{"compound": "Zr6PdTe2", "space_group": "P-62m, No. 189", "method": "PET-MAD-S 1.6 (machine-learned potential)", "G_VRH [GPa]": 54.09, "Young's modulus E in the Hill approximation [GPa]": 140.8, "C11 [GPa]": 187.6, "C12 [GPa]": 75.90, "C13 [GPa]": 88.91, "C33 [GPa]": 181.4}
{"compound": "ordered PbS0.25Se0.5Te0.25", "space_group": "C2/m, No. 12", "method": "PET-MAD-S 1.6 (machine-learned potential)", "G_VRH [GPa]": 22.33, "Young's modulus E in the Hill approximation [GPa]": 57.77, "Poisson's ratio from the Hill-averaged bulk and shear moduli": 0.294, "polycrystalline longitudinal sound velocity [km/s]": 3.114, "polycrystalline transverse sound velocity [km/s]": 1.683, "θ_D^el [K]": 179.6}
{"compound": "Ru3Co2Ni2", "space_group": "R-3m", "method": "MACE-MPA-0 (machine-learned potential)", "G_VRH [GPa]": 134.0, "Young's modulus E in the Hill approximation [GPa]": 340.0, "C11 [GPa]": 465.6, "C12 [GPa]": 179.2, "C13 [GPa]": 126.0, "C33 [GPa]": 421.3}
{"compound": "Si13C", "space_group": "Imm2", "method": "MACE-MPA-0 (machine-learned potential)", "G_VRH [GPa]": 45.23, "Young's modulus E in the Hill approximation [GPa]": 113.6, "Poisson's ratio from the Hill-averaged bulk and shear moduli": 0.256, "theoretical Vickers hardness (H_v, empirical model) [GPa]": 6.829}
{"compound": "CsRbBi2O5", "space_group": "P1", "method": "PBEsol", "G_VRH [GPa]": 8.89, "Young's modulus E in the Hill approximation [GPa]": 23.63, "Γ-point frequency of the computational cell's topmost phonon branch [cm⁻¹]": 534.6, "Poisson's ratio from the Hill-averaged bulk and shear moduli": 0.329, "polycrystalline longitudinal sound velocity [km/s]": 2.448, "polycrystalline transverse sound velocity [km/s]": 1.235}
{"compound": "Li6Be3Si2Ge", "space_group": "Imm2, No. 44", "method": "PBEsol", "G_VRH [GPa]": 61.09, "Young's modulus E in the Hill approximation [GPa]": 139.4, "Γ-point frequency of the computational cell's topmost phonon branch [cm⁻¹]": 509.1, "mixing enthalpy with respect to F-43m Li2BeSi and F-43m Li2BeGe [meV per atom]": 0.019, "Poisson's ratio from the Hill-averaged bulk and shear moduli": 0.141, "polycrystalline longitudinal sound velocity [km/s]": 7.993}
{"compound": "Ag2HgGeS3Te", "space_group": "Cm, No. 8", "method": "PET-OMAD-S (machine-learned potential)", "G_VRH [GPa]": 15.53, "Young's modulus E in the Hill approximation [GPa]": 42.01, "Poisson's ratio from the Hill-averaged bulk and shear moduli": 0.352, "polycrystalline longitudinal sound velocity [km/s]": 3.331, "polycrystalline transverse sound velocity [km/s]": 1.590, "θ_D^el [K]": 184.3}
{"compound": "Ag12CuAu", "space_group": "Cmmm, No. 65", "method": "EAM (force field)", "G_VRH [GPa]": 32.64, "Young's modulus E in the Hill approximation [GPa]": 88.97, "Γ-point frequency of the computational cell's topmost phonon branch [cm⁻¹]": 176.4, "mixing enthalpy with respect to I4/mmm Ag6Cu and I4/mmm Ag6Au [meV per atom]": -6.239, "Poisson's ratio from the Hill-averaged bulk and shear moduli": 0.363, "polycrystalline longitudinal sound velocity [km/s]": 3.710}